Computed values

We ran r²SCAN on Ca3WO6 (space group C2/m) and found that its electron density of states mass is 2.0 m_e, its effective density of conduction states at 300 K is 7.1e+19 per cm³, its distance to the next conduction band is 0.30 eV, its hole mass is 7.0 m_e, its hole density of states mass is 17 m_e and its effective density of valence states at 300 K is 1.7e+21 per cm³.
When AcIBr2 (space group Cmcm, orthorhombic) is calculated with r²SCAN+rVV10, the electron effective mass is 0.60 m_e.
When the potassium bismuth fluoride KBiF6 (space group Ia-3, cubic) is calculated with r²SCAN, the elastic constant (C11) is 23.6 GPa, the elastic constant (C12) is 14.9 GPa and the elastic constant (C44) is 11.5 GPa.
We ran r²SCAN on Rb2BaZn2O4 (space group C2/m) and found that its hole mass (along b) is 2.1 m_e, its hole mass (at 4° from c) is 2.2 m_e and its hole mass (at 4° from the normal to the bc plane) is 5.0 m_e.